| Crystal | Symmetry | Theory | Result |
|---|---|---|---|
| Ba9Mg4H | I4/m | r2SCAN | minimum Ba–H interatomic distance 2.98 Å; minimum Ba–Mg interatomic distance 3.74 Å |
| monoclinic K₂Cu₂NiF₆ | C2/m | HSE06 | calculated electronic band gap 3.17 eV |
| tetragonal K₂InCl₄F | P4/mmm | r²SCAN+rVV10 | energy separation between the two highest valence bands 0.07 eV |
| trigonal Hg₃NbF₆ | P-31m | r²SCAN+rVV10 | volume-normalised absorption cross-section of a small spherical particle in water over 400–700 nm 79 μm²/μm³; volume-normalised absorption cross-section of a small spherical particle in water over 700–1350 nm 0.95 μm²/μm³ |
| rhombohedral Zr₃Cr₂Mn₇ | R-3m | r2SCAN | mean Cr spin moment together with the spin it induces in its surroundings 3.09 Bohr magnetons |
| tetragonal NaAgBi₂S₄ | I-4m2 | r2SCAN | in-plane (ab) electron effective mass 0.15 m0; effective mass of electrons along the crystallographic c axis 1.8 m0 |
| cubic PuRhH₃ | Pm-3m | r2SCAN | formation energy -0.51 eV/atom |
| hexagonal Sr₃NbN₃ | P6₃/m | r²SCAN shifted to the HSE06 gap | ordinary index n_o at 589 nm (E ⊥ c) 2.60; index of refraction for c-polarized light (589 nm) 2.12 |
| orthorhombic Co₅Al₃ | Cmmm | r2SCAN | volume-normalised absorption cross-section of a small spherical particle in water over 400–700 nm 20 μm²/μm³; volume-normalised absorption cross-section of a small spherical particle in water over 700–1350 nm 5.0 μm²/μm³ |
| hexagonal Hf₆CrAs₂ | P-62m | r2SCAN | average atomic basin volume of hafnium from Bader analysis 17.2 Å3; average atomic basin volume of chromium from Bader analysis 20.0 Å3; average atomic basin volume of arsenic from Bader analysis 24.5 Å3 |
| Ag2Zr(PO4)2 | P-3 | r2SCAN | effective mass of electrons 0.67 m0 |
| monoclinic Ir₃PtGe₄ | Pm | r2SCAN | modulus of rigidity 74.4 GPa; E 197 GPa; Poisson ratio 0.32; volumetric mass density 14 g/cm³; bulk modulus (K) 179 GPa; universal anisotropy index A^U 0.45 |